Calculations on thermal ALD of RuAl on Al-terminated RuAl(100) from RuCp2, then Al(C2H5)3 (doses: 10 Pa for 2 s then 100 Pa for 10 s, with 5 s purges) with a mean-field microkinetic model on RPBE//rev-vdW-DF2 (worse than guessing on published processes) (remark: this model missed its lab check; the model has no sink for the precursor's carbon, so any that stays limits growth; no growth of RuAl; that may be false, as this functional puts deposition too far uphill) yield a net GPC (Al, 100 °C) of 0.00 atoms/nm², a net GPC (Ru, 100 °C) of 0.00 atoms/nm², a net GPC (Al, 200 °C) of 0.00 atoms/nm², a net GPC (Ru, 200 °C) of 0.00 atoms/nm², a net GPC (Al, 300 °C) of 0.00 atoms/nm² and a net GPC (Ru, 300 °C) of 0.00 atoms/nm².